{"compound": "TiN(100) partially O-substituted on the N sublattice at 5.6 per nm², initially bare", "system": "recoil ejection of TiO2 from the surface, 17.42 eV recoil along the outward surface normal applied to TiO₂ as a unit, bridging ligands included, 3 Ti-N and 8 O-Ti surface bonds, Ti 0.27 Å beneath the topmost atom, 0.71 nm² supercell, T = 0 K, single MD trajectory", "method": "r²SCAN molecular dynamics", "normal kinetic energy of TiO₂ at 79.86 fs [eV]": 2.99, "normal kinetic energy of TiO₂ at 99.89 fs [eV]": 2.19, "normal kinetic energy of TiO₂ at 122.47 fs [eV]": 1.92}